{"formula": "a-SiO2 (4.1 Si-CH3/nm²)", "case": "etch step (*O)3Si(CH3) + HF(g) + NH3(g) → (*O)3SiF + CH4(g) + NH3(g) (HF replacing CH3, with NH3 as the proton's relay), at the silicon atom originally bound to oxygen at 1.61, 1.64 and 1.66 Å and to carbon at 1.84 Å, with the 1.84 Å bond being cleaved, 1.45 nm² slab model", "xc": "HSE06-D3(BJ)//r2SCAN+rVV10", "remark": "not checked against measurements; one patch of a glass that a learned potential made; one site of one small amorphous model", "E(slab with both reactants co-adsorbed) − E(slab) − ΣE(isolated molecules) [eV]": -1.15}